Compound; Symmetry; Functional; Re ε_r at 633 nm wavelength; Imaginary part of the dielectric function at 633 nm
BiY₆Sb₂As₃; #12; r2SCAN+rVV10; 7.6; 11